GaAlAs₂ in the P-4m2 structure with 12.5% Cd occupancy of the Al sublattice (1.4×10²¹ cm⁻³) (ordered alloy, periodically repeated neutral dopants, lattice constants fixed at the undoped r2SCAN values, no SOC) was studied in LAK on r2SCAN geometries (remark: not checked against measurements; the mass is rough, as the band is strongly mixed), where its Fermi-surface band velocity as a fraction of the undoped band's, corrected for folding by the dopant superlattice equals 0.95.

the reaction Co(tmeda)* → Co(CH3N(CH3)CH2CHN(CH3)CH3)* + H* on Co/Si-terminated CoSi2(110) (tmeda: tetramethylethylenediamine) was studied in r2SCAN+rVV10//rev-vdW-DF2 (remark: this method puts whole depositions too far uphill), where its ΔrE for separately adsorbed species equals -0.47 eV.